Computed values

Within r2SCAN+rVV10, CrHfP (P-62m) is found to have an E_f of -0.9 eV/atom. SrMgPtGa2 (Imm2) was studied in DFT-HSE06 (remark: doubtful: it includes the strain energy of another functional's geometry), where its E_f equals -0.7 eV/atom. Pd2NpSi2 (I4/mmm) was studied in PET-OMat-S (machine-learned potential) (remark: not the ground state), where its E_f equals -0.6 eV/atom. In2PtSc (Cmcm) was studied in OFR2 (remark: doubtful: it includes the strain energy of another functional's geometry), where its E_f equals -0.7 eV/atom. Within DFT-PBEsol, IrNbMg2 (F-43m) is found to have an E_f of -0.3 eV/atom. Mo2C (I4/mcm) was studied in DFT-r2SCAN, where its E_f equals 0.2 eV/atom. Experimentally, Mo2C (phase not stated) has a formation enthalpy of -10.9 kcal/mol (298 K). Within DFT-r2SCAN, PtNbTa4 (Amm2) is found to have an E_f of -0.3 eV/atom. IrLa6Te2 (P-62m) was studied in MACE-MPA-0 (machine-learned potential), where its E_f equals -0.9 eV/atom. Within optB88-vdW, Zr2TiS4Se2 (Cm) (remark: doubtful: it includes the strain energy of another functional's geometry) is found to have an E_f of -1.6 eV/atom. A 2D sheet of Cu2Sb2S5 (C2/m) (1-layer) was studied in r2SCAN+D3(BJ)-ATM+SOC, where its E_f equals -0.2 eV/atom. Within MACE-MPA-0 (machine-learned potential), Ga2TiO5 (Cmcm) is found to have an E_f of -2.4 eV/atom. Ca2SrBaSb2O (Imm2) was studied in MACE-MPA-0 (machine-learned potential), where its E_f equals -1.6 eV/atom. Sn2AuPdLa (P21/m) was studied in r2SCAN+D3(BJ)-ATM, where its E_f equals -0.8 eV/atom. CuNaCsP (P21/m) was studied in WC, where its E_f equals -0.3 eV/atom. Ag2Al2S2TeSe (P1) was studied in PET-OMat-S (machine-learned potential), where its E_f equals -0.6 eV/atom. Ni4Ru3FeNb4Mg4 (P-43m) was studied in BEEF-vdW, where its E_f equals -0.1 eV/atom. Rb2GeClBr3 (Immm) was studied in PET-OMat-S (machine-learned potential), where its E_f equals -1.5 eV/atom. AlZnY2 (P4/mmm) was studied in SevenNet-l3i5 (machine-learned potential), where its E_f equals -0.4 eV/atom. La4B2N5 (C2/m) was studied in PBEsol+D3(BJ) (remark: doubtful: it includes the strain energy of another functional's geometry), where its E_f equals -1.5 eV/atom. Within DFT (LDA), CuAuSrGe2 (I-4m2) (remark: doubtful: it includes the strain energy of another functional's geometry) is found to have an E_f of -0.5 eV/atom. Within SCAN+rVV10, BaPb7Si4O16 (Pm) (remark: doubtful: it includes the strain energy of another functional's geometry) is found to have an E_f of -2.2 eV/atom. La3B4 (Immm) was studied in PET-OMAD-S (machine-learned potential), where its E_f equals -0.2 eV/atom. AlAu8 (I4/mmm) was studied in DFT-r2SCAN, where its E_f equals -0.1 eV/atom. CuKH2 (I-42d) was studied in MACE-MPA-0 (machine-learned potential), where its E_f equals -0.1 eV/atom. AlMg3Co6Si2 (Immm) was studied in DFT-HSE06, where its E_f equals -0.1 eV/atom. Within PBEsol+D3, AuLa3S6 (P-1) (remark: doubtful: it includes the strain energy of another functional's geometry) is found to have an E_f of -1.7 eV/atom. Cu3Se2Cl2 (I213) was studied in MACE-MPA-0 (machine-learned potential), where its E_f equals -0.3 eV/atom. Within optB88-vdW, GeSc2Te4 (I-4) (remark: doubtful: it includes the strain energy of another functional's geometry) is found to have an E_f of -0.7 eV/atom. Within DFT-r2SCAN, ordered In0.8Ga0.2As (R3m) is found to have an E_f of -0.4 eV/atom. Within DFT (LDA), PbBrI (P-62m) (remark: doubtful: it includes the strain energy of another functional's geometry) is found to have an E_f of -1.1 eV/atom. GaNi4Sc4Si3 (P2/m) was studied in AM05 (remark: doubtful: it includes the strain energy of another functional's geometry), where its E_f equals -0.8 eV/atom. ZrTiV4Ge4 (P4/m) was studied in DFT (LDA) (remark: doubtful: it includes the strain energy of another functional's geometry), where its E_f equals -0.4 eV/atom.